DFT results

PBEsol run on KAg2SbSe4 [I-42m] finished: D(E) averaged from about 0.4 eV below to about 0.4 eV above EF = 0.118 states/eV per atom
MS-PBEl run on AgTaSe₃ [No. 63] finished: D(E) averaged from about 0.4 eV below to about 0.4 eV above EF = 0.097 states/eV per atom
HSE06 run on Zr5Ga3 [P63/mcm], V substituting for Zr (8-fold site), 1 in 20 finished: D(E) averaged from about 0.4 eV below to about 0.4 eV above EF = 0.662 states/eV per atom
vdW-DF2 run on Ti3Pt2Ga [P4/mmm], Hg substituting for Ga, 1 in 4 finished: D(E) averaged from about 0.4 eV below to about 0.4 eV above EF = 1.017 states/eV per atom
rev-vdW-DF2 run on Zr₂PS₂ [No. 166], Cl_S defect, substituted fraction x = 1/14 finished: D(E) averaged from about 0.4 eV below to about 0.4 eV above EF = 0.341 states/eV per atom
SCAN+rVV10 run on YPt₄GaAl₂ [No. 166], Pb_Ga defect, substituted fraction x = 1/4 finished: D(E) averaged from about 0.4 eV below to about 0.4 eV above EF = 0.247 states/eV per atom
PBEsol run on In5Al2N3As4 [R3m], Sn substituting for In (site 5 of 5), 1 in 15 finished: D(E) averaged from about 0.4 eV below to about 0.4 eV above EF = 0.087 states/eV per atom
N12 run on VNiSi [No. 156], Al_Si defect (next to 4 Ni and 6 V), substituted fraction x = 1/12 finished: D(E) averaged from about 0.4 eV below to about 0.4 eV above EF = 0.784 states/eV per atom, DOS spin polarization near EF = -0.57 %, total magnetic moment per cell = 1.939 μ_B, maximum site-projected spin moment = 0.279 μ_B